Ruddlesden-Popper Al2Gd2O7Sr by r²SCAN => theoretical density 6.96 g/cm^3, energy relative to competing phases -16 meV atom⁻¹, E_coh 6.59 eV/atom
PdS3SeZr2 in Pm, No. 6 by r²SCAN => theoretical density 5.06 g/cm^3, energy relative to competing phases 43 meV atom⁻¹, E_coh 5.29 eV/atom
Cs2ZrSeCl4 in P4/mmm by r²SCAN => theoretical density 3.28 g/cm^3, energy relative to competing phases 24 meV atom⁻¹, E_coh 3.99 eV/atom
GaPtZn in F-43m, No. 216 by r²SCAN => theoretical density 10.61 g/cm^3, energy relative to competing phases 35 meV atom⁻¹, E_coh 3.87 eV/atom, density of states at the Fermi level 0.37 per eV per atom
AsHfRb3S2 in Cm, No. 8 by PBE => theoretical density 3.97 g/cm^3, energy relative to competing phases 53 meV atom⁻¹, E_coh 3.54 eV/atom
BiSbO3 in C2 by r²SCAN+rVV10 => theoretical density 7.59 g/cm^3, E_coh 4.16 eV/atom
NiS4SiTl2 in I4/mcm, No. 140 by r²SCAN+rVV10 => theoretical density 5.77 g/cm^3, energy relative to competing phases 42 meV atom⁻¹, E_coh 3.94 eV/atom
NNiZr3 in Cmcm, No. 63 by r²SCAN+rVV10 => theoretical density 7.18 g/cm^3, energy relative to competing phases -39 meV atom⁻¹, E_coh 6.61 eV/atom, density of states at the Fermi level 0.46 per eV per atom
MgZnO2 in I41/amd by r²SCAN => theoretical density 5.31 g/cm^3, energy relative to competing phases 46 meV atom⁻¹, E_coh 4.47 eV/atom
Ba2BeP2 in Ibam, No. 72 by r²SCAN+rVV10 => theoretical density 4.34 g/cm^3, energy relative to competing phases -10 meV atom⁻¹, E_coh 4.17 eV/atom
Br2CsH in Immm, No. 71 by r²SCAN+rVV10 => theoretical density 3.28 g/cm^3, energy relative to competing phases 26 meV atom⁻¹, E_coh 2.69 eV/atom
Mg3O9Ta2Zn in P3c1, No. 158 by r²SCAN+rVV10 => theoretical density 6.65 g/cm^3, energy relative to competing phases 6 meV atom⁻¹, E_coh 6.24 eV/atom
Li2O6TeTi in R3, No. 146 by r²SCAN+rVV10 => theoretical density 4.86 g/cm^3, energy relative to competing phases -15 meV atom⁻¹, E_coh 5.01 eV/atom
AgBiCdSe3 in P3m1, No. 156 by r²SCAN+rVV10 => theoretical density 7.68 g/cm^3, energy relative to competing phases 32 meV atom⁻¹, E_coh 2.96 eV/atom
Br4CuIMg2 in P21/m, No. 11 by r²SCAN+rVV10 => theoretical density 4.34 g/cm^3, energy relative to competing phases 28 meV atom⁻¹, E_coh 3.20 eV/atom
HfRaS3 in I4/mcm, No. 140 by r²SCAN+rVV10 => theoretical density 6.66 g/cm^3, energy relative to competing phases -14 meV atom⁻¹, E_coh 5.65 eV/atom
Ti3N in P6322 by r²SCAN => theoretical density 4.72 g/cm^3, energy relative to competing phases 13 meV atom⁻¹, density of states at the Fermi level 0.36 per eV per atom
BBeZr in Pmmm, No. 47 by r²SCAN => theoretical density 5.20 g/cm^3, energy relative to competing phases 72 meV atom⁻¹, E_coh 5.80 eV/atom, density of states at the Fermi level 0.43 per eV per atom
Ti2Ga in I4/mcm by r²SCAN => theoretical density 5.52 g/cm^3, energy relative to competing phases 91 meV atom⁻¹, E_coh 4.44 eV/atom, density of states at the Fermi level 0.96 per eV per atom
Cs3O8ScV2 in P-3m1, No. 164 by r²SCAN => theoretical density 4.43 g/cm^3, energy relative to competing phases -5 meV atom⁻¹, E_coh 5.48 eV/atom
Br2Se6 in C2, No. 5 by r²SCAN => theoretical density 3.93 g/cm^3, energy relative to competing phases 26 meV atom⁻¹, E_coh 2.25 eV/atom
B2BeIrPt in P4/nmm, No. 129 by r²SCAN => theoretical density 13.44 g/cm^3, energy relative to competing phases 134 meV atom⁻¹, E_coh 6.10 eV/atom, density of states at the Fermi level 0.28 per eV per atom
BSi3Ti5 in P63/mcm, No. 193 by r²SCAN => theoretical density 4.42 g/cm^3, energy relative to competing phases 33 meV atom⁻¹, E_coh 5.67 eV/atom, density of states at the Fermi level 0.70 per eV per atom
InSn2Cl5 in P21/c by r²SCAN+rVV10 => theoretical density 4.03 g/cm^3, energy relative to competing phases 20 meV atom⁻¹, E_coh 3.18 eV/atom
LiCuCl2 in R-3m by r²SCAN => theoretical density 2.82 g/cm^3, energy relative to competing phases 68 meV atom⁻¹, E_coh 3.29 eV/atom
ordered NaCd0.5Zn0.5F3 in R3, No. 146 by r²SCAN => theoretical density 4.25 g/cm^3, energy relative to competing phases 22 meV atom⁻¹, E_coh 3.70 eV/atom
B2BaF8 in C2/m, No. 12 by r²SCAN+rVV10 => theoretical density 3.83 g/cm^3, energy relative to competing phases -91 meV atom⁻¹, E_coh 5.53 eV/atom
Ga5Li3Si2 in P-4m2, No. 115 by r²SCAN => theoretical density 4.25 g/cm^3, energy relative to competing phases 101 meV atom⁻¹, E_coh 2.97 eV/atom, density of states at the Fermi level 0.20 per eV per atom
Pd3Ti in I4/mmm, No. 139 by r²SCAN => theoretical density 10.27 g/cm^3, energy relative to competing phases 42 meV atom⁻¹, E_coh 4.86 eV/atom, density of states at the Fermi level 0.44 per eV per atom
Be2PdRh in P4/mmm, No. 123 by r²SCAN => theoretical density 8.72 g/cm^3, energy relative to competing phases -12 meV atom⁻¹, E_coh 4.96 eV/atom, density of states at the Fermi level 0.24 per eV per atom
Y2MgGa2 in P4/mbm by rev-vdW-DF2 => theoretical density 4.91 g/cm^3, energy relative to competing phases 11 meV atom⁻¹, density of states at the Fermi level 0.65 per eV per atom
MgNb2O9Sr3 in P-3m1, No. 164 by r²SCAN => theoretical density 5.32 g/cm^3, E_coh 6.24 eV/atom [measured: density = 5.378 g/cm³ (hexagonal perovskite, ceramic, X-ray density)]